HSE06//r2SCAN+rVV10 gives a reorganized amorphous Al₂O₃ surface with OH termination after HF adsorption to a coverage of 3.6 nm⁻² (cell area 1.11 nm²) (remark: a rebuilt layer, which a real surface needn't reach; one patch of a glass that a learned potential made) a shift of the vacuum level from the unmodified surface, relative to the potential deep in the slab of 0.22 eV.
HSE06 on r2SCAN geometries gives Si3Ge (P-4m2) with Sn on 4.17% of the Si sites (1.5×10²¹ cm⁻³) (ordered alloy, periodic array of neutral dopants, site beside 2 Si and 2 Ge, at the undoped r2SCAN lattice, site symmetry mm2, no spin-orbit coupling) (remark: this method missed its lab check; another form is close in energy, and other methods may prefer it) a calculated Δ(EC − EV) on doping for the host-like band edges of -0.073 eV.
PBEsol predicts that Lu/Nb co-doped orthorhombic Pbcn HfO₂ with 6.25% Lu and 6.25% Nb on the cation sites (fully relaxed Hf₂₈Lu₂Nb₂O₆₄ supercell, one special quasi-random structure) (remark: not checked against measurements) has a ΔE relative to the polar Pca2_1 phase of 58.8 meV per formula unit.
PBEsol predicts that off-center N on Mo's site in MoSi2 (I4/mmm) (remark: not checked against measurements) has a ΔEf relative to the most stable N site (Mo-rich limit set by E_f = 0 for a native defect) of 4.64 eV, a ΔEf relative to the most stable N site (Si-rich limit set by E_f = 0 for a native defect) of 0.00 eV and an E_f − E_f,min for N sites at mid-range chemical potentials of 0.57 eV.
r2SCAN molecular dynamics predicts that one impact of a neutral 15 eV He atom on adsorbate-free W(100) (incident along the normal, on a line that passes 0.70 Å from W at the top and 1.57 Å from W 1.5 Å below the top, slab at 0 K) (remark: one trajectory, not a mean) has a kinetic energy of all atoms neither sputtered nor reflected at the end of the run (113 fs) of 0.20 eV, a potential energy change at the end of the simulation (113 fs) of 0.39 eV and a heat carried away to the surrounding material via damping during the entire 113 fs simulation of 0.02 eV.
ωB97X-D3(BJ) gives gaseous CFClI2⁻ (doublet, anion of: chlorofluorodiiodomethane) a R_C–F of 1.347 Å, a R_C–Cl of 1.782 Å, a center-to-ligand d_min(C–I) of 2.197 Å, a maximum centre-to-ligand C–I distance of 2.691 Å, a θ_Cl-C-F of 107 ° and a minimum Cl-C-I angle of 109 °.
harmonic transition-state theory on rev-vdW-DF2 predicts that the reaction Si(CH3)2(N(C(CH3)(NCH3))(CH3))* → Si(CH3)(N(C(CH3)(NCH3))(CH3))* + CH3* on Ru(0001) (remark: this method missed its lab check on barriers) has a log10 of the forward rate coefficient in s⁻¹ at 200 °C of 8.6, a log10 of the forward rate coefficient in s⁻¹ at 300 °C of 9.4, a log10 of the forward rate coefficient in s⁻¹ at 400 °C of 10.0 and a log10 of the backward rate constant in site⁻¹ s⁻¹ at 300 °C and unit coverages of 3.6.
HSE06 gives vacancy-compensated monoclinic P21/c HfO₂ (6.25 cation% Al, 1.56% of O sites vacant) with the dopants in successively filled adjacent cation layers perpendicular to [010] of the polar phase (fully relaxed Hf₃₀Al₂O₆₃ supercell) (remark: not checked against measurements) a shortest lattice parameter of the pseudocubic cell of 5.112 Å, an intermediate pseudocubic lattice parameter of 5.150 Å and a pseudocubic long-axis length of 5.306 Å.
r²SCAN gives Si-site Hf next to a Si antisite on the N site in β-Si₃N₄ (charge +4, Cs symmetry, local vibrational mode: the 2nd highest of 4 found about its light atoms, mostly of atoms other than the defect's Si, in a phonon gap) (remark: its lab check passed, but had no case like this; further local modes may be missing) a harm. freq. of 803 cm-1 and a harmonic wavenumber for ²⁸Si → ³⁰Si isotopic substitution at the Si atom of the defect of 803 cm-1.
r2SCAN+rVV10 predicts that the etch step (*O)Si(OH)3 + H2O(g) → *OH + Si(OH)4(g) (H2O breaking the last Si-O back bond, with a neighbouring group of the surface as the proton's relay; once the site has reacted with 1 H2O) on amorphous SiO2 with 4.1 OH per nm² (at a site where one Si atom starts bonded to O at 1.61, O at 1.62, O at 1.63, O at 1.64 Å, 1.45 nm² cell) (remark: one patch of a glass that a learned potential made; one site of one small amorphous model; the surface is metastable, as it has a lower form) has a lower bound on the imaginary frequency of the transition state of 332 cm-1.
dielectric-dependent range-separated hybrid r2SCAN predicts that 1T-SnS₂ (monolayer, free-standing), defect: Cu adatom (remark: such values missed their lab check) has a (0/+1) donor level above the valence band of 2.16 eV, a (0/+1) donor level below the conduction band of 1.43 eV and a CTL (+1/0) w.r.t. vacuum of -5.87 eV.
HSE06 predicts that Fe substitutional at the S site of freestanding single-layer 2H-WS₂ (remark: the spin is unsure; may be a broken-symmetry spin state; such sites, shapes and spins missed their lab check) has a M_tot (spin only, q = 0) of 2 Bohr magnetons.
optB88-vdW//rev-vdW-DF2 predicts that the dissociation of adsorbed CH₃N(CH₃)CH₂C(CH₂)O into adsorbed CH₃N(CH₃)CHC(CH₂)O and H on Cu(111) (remark: not checked against measurements) has an energy of reaction with all species adsorbed separately of 0.45 eV.
HSE06 gives a Si dangling bond (three O back bonds) near the interface of SiO₂ with the polar faces of 4H-SiC (4.6 Å into the amorphous SiO2 from interface 1, the Si face, (0001), of 4H-SiC against SiO2, total charge 0, reaction: Si• + HCl → Si-Cl + H) (remark: one path at one site in one model; not checked against measurements) a ΔE = E_final − E_initial of -0.19 eV.
CCSD(T)//ωB97X-D3(BJ) gives the gas-phase dissociative electron attachment e⁻ + PMe2(NHMe) → PMe2⁻ + NHMe (remark: not checked against measurements) a 0 K thermochemical limit for the reaction of 2.59 eV.
PBEsol gives polar o-Hf₀.₅Zr₀.₅O₂ with 6.25% of the cations replaced by Sr and 3.12% of the O sites left vacant as compensation (film orientation (111), +2% biaxial strain, Hf₁₅Zr₁₅Sr₂O₆₂ simulation cell, one quasi-random structure) (remark: not checked against measurements; the polar phase is strongly distorted; linear only in small fields; the atoms moved further after the cell was relaxed, which leaves some stress) a mean static dielectric constant at fixed strain of 31.1, an out-of-plane static relative permittivity of the film, strain-clamped of 30.8, a κ along the long axis a (static, fixed strain) of 24.6, an εb at fixed strain (static) of 30.1 and a static dielectric constant along the polar c axis at fixed strain of 38.5.
r2SCAN+rVV10 on rescaled rev-vdW-DF2 geometries gives Ga_Si in NiSi(111) (Ni/Si-terminated, site depth 4.9 Å) (b < a < c setting) (remark: the same calculation in rev-vdW-DF2 missed its lab check on pure metals) an E_subst for Ga replacing Si, with μ(Ga) = E(GaH₃, gas) − (3/2)E(H₂, gas) and μ(Si) = E(solid Si) per atom of -1.32 eV.
DD-PBE0 on HSE06 geometries predicts that F on C's site next to interstitial F in 4H-SiC (P63mc) (4H polytype, charge +1, spin 1/2, on the quasi-cubic site of C, about C1 symmetry, nucleus: Si with 1 F at 1.80 Å and 3 C at 1.83 to 1.85 Å, 3.63 Å from the atom with the most spin) (remark: probably depends on the cell's size) has a Voronoi spin population of the atom of 0.123 electrons.
scalar-relativistic PBE0 gives a free pair of neutral tellurium and bismuth atoms (energies in the center-of-mass system, collision at zero impact parameter, lowest state found) (remark: not checked against measurements; lacks spin-orbit coupling, which matters here) a distance of closest approach at 1 eV of 2.114 Å, a distance of closest approach at 3 eV of 2.030 Å, a distance of closest approach at 10 eV of 1.852 Å, a distance of closest approach at 30 eV of 1.614 Å and a distance of closest approach at 100 eV of 1.316 Å.
PBEsol gives Si substituting for Mo at the coincidence interface of tetragonal MoSi2(110) with β-Si3N4(0001) (0.53 nm² per antisite atom, 3:1 surface unit cells, rotation angle 29.9°, misfit strains of 3.1% and 2.8% taken up by Si₃N₄) (remark: the same calculation in r2SCAN missed its lab check; an idealized interface, with no sites tried inside the Si3N4; the two sides sheared, so it depends on the coverage; the fracture surfaces are metastable; includes a transfer of charge that parted faces wouldn't have) a Rice–Wang ΔW_sep per antisite atom, antisite on the Si₃N₄ fracture surface (negative = embrittling) of 0.34 eV.
PBEsol predicts that Ti₅CuSb₃ (P6₃/mcm) (crystal structure from r2SCAN) has a resistivity–mean free path product for transport along a, constant-λ approximation of 35.1 ×10⁻¹⁶ Ω m², a ρ₀λ product along c (constant mean free path approximation) of 12.8 ×10⁻¹⁶ Ω m² and a ρλ product (constant mean free path, from the direction-averaged conductivity) of 22.2 ×10⁻¹⁶ Ω m².
LDA predicts that rocksalt-structured Al₀.₆₇Sc₀.₃₃N with substitutional Y at a cation fraction of 16.7% (fully relaxed Al₂₄Sc₁₆Y₈N₄₈ supercell, one special quasi-random structure) (remark: the same calculation in r2SCAN+rVV10 missed its lab check) has an energy relative to the wurtzite phase of 13.4 meV per formula unit.
r2SCAN ΔSCF gives an O atom (of a hydroxyl; neighbours In at 2.06 Å (which has 6 O), In at 2.17 Å (6 O); H at 0.985 Å; 0.98 Å from the defect) at interstitial H (charge -1; as a hydroxyl; nearest metals In at 2.5 Å, In at 2.6 Å, In at 2.6 Å, Ga at 2.9 Å and In at 3.0 Å) in amorphous mixed oxide of indium, gallium and zinc in the atomic proportions 1:2:1 (remark: a learned potential made the glass; it may ionize in a larger cell; metals trap two of the electrons, and in HSE06 such forms are almost never as stable as charge +1; includes a lasting rearrangement of the glass; without the cell's charged background, about 0.2 eV higher per unit of positive charge) an O 1s XPS binding energy shift vs. the mean over O atoms in the defect-free film of 0.57 eV.
PBE0-D3(BJ) predicts that the gas-phase reaction BH2(OiPr) → BH2 + OiPr (remark: not checked against measurements) has a bond dissociation energy at 298 K (as an enthalpy) of 575.2 kJ/mol and a reaction entropy at 298 K and 1 bar of 169 J/(mol K).
DD-PBE0 on r2SCAN+rVV10 geometries predicts that Ge-doped rutile TiO₂ (1 Ge replacing Ti in 8 formula units) ((101) epitaxy on MoO₂, misfit fully accommodated elastically, film symmetry P1) (remark: not checked against measurements) has a calculated band gap Eg of 3.51 eV.
harmonic transition-state theory on rev-vdW-DF2 predicts that the reaction chd* → cyclo[CH2CHCHCHCHCH]* + H* on Si-terminated C49-TiSi2(021) (axes a < c < b) (chd: 1,3-cyclohexadiene) (remark: this method missed its lab check on barriers; the surface itself rearranges) has a log10 of the backward rate constant in site⁻¹ s⁻¹ at 300 °C and unit coverages of 4.8.
PBEsol predicts that N-site H in BN (F4̄3m) (charge state -2, H relaxed off-center, resembling an interstitial–vacancy pair) (remark: from a small supercell, whose images affect the defect strongly; rough, as a distortion around the defect is nearly unstable) has a H self-force constant along the softest principal axis of 3.0 eV/Å², an on-site force constant of H along the intermediate principal axis of 5.9 eV/Å² and a H self-force constant along the stiffest principal axis of 26.2 eV/Å².
r²SCAN gives a regular Si-Si bond near the interface of SiO2 on Si0.75Ge0.25(001) strained to Si (1.6 Å into the Si0.75Ge0.25 from interface 1, total charge 0, reaction: Si-Si + H2 → Si-H + H-Si) (remark: one path at one site in one model; the reactants have a lower arrangement; not checked against measurements) a forward energy barrier of 1.54 eV and a ΔE = E_final − E_initial of -0.04 eV.
CCSD(T)//ωB97X-D3(BJ) gives the gas-phase dissociative ionization e⁻ + thiophene → C4H3S⁺ (SMILES [c]1ccsc1) + H + 2 e⁻ (remark: not checked against measurements; a ground state's spin is unsure) a 0 K thermochemical limit for the reaction of 13.64 eV.
r2SCAN+rVV10 predicts that Be-substituted rocksalt MgO (1 Be_Mg per 16-f.u. cell) ((001) film clamped to the lattice of TiN, space group Cm, pseudocubic axes a ≤ b) (remark: not checked against measurements; includes local shifts around the defects) has an avg. Mg polar shift ∥ a of 0.020 Å, a site-averaged Mg polar displacement δb of 0.020 Å, a mean Mg polar displacement ⟨uc⟩ of 0.015 Å and an ionic polarisation using formal charges of 12.0 μC/cm2.
r²SCAN predicts that 4H-SiC (P63mc) with B on 2.08% of the C sites (1.0×10²¹ cm⁻³) (periodic array of neutral dopants, site beside 4 Si (quasi-cubic), at the undoped r2SCAN lattice, site symmetry 3m, no spin-orbit coupling) (remark: not checked against measurements; another form is close in energy, and other methods may prefer it) has an energy of the lowest split conduction-band-edge level in the doped crystal relative to the undoped edge of 0.026 eV, a Bloch spectral weight of the lowest-lying level of the split CB edge of 62 %, a doping-induced energy shift of the second level from the bottom of the split CB edge manifold of 0.116 eV, a spectral weight carried by the second-lowest level arising from the conduction-band-edge splitting of 23 %, a doping-induced shift of the third-lowest sublevel of the split conduction band edge of 0.212 eV and a spectral weight of the third-lowest level into which the conduction band edge splits of 13 %.
r²SCAN predicts that an H atom (neighbours Zn at 1.72 Å (which has 3 O), Zn at 1.82 Å (4 O); nearest O at 2.49 and 2.65 Å) at interstitial H (charge -1; as H on metal; nearest metals Zn at 1.7 Å, Zn at 1.8 Å, Ga at 3.0 Å, Ga at 3.0 Å and Zn at 3.2 Å) in non-crystalline InGaZnO₄ (remark: such values missed their lab check, which had only other elements; a learned potential made the glass; usually not the lowest form at this charge) has a NQCC C_Q for ²H of -0.032 MHz and a η (EFG) of 0.84.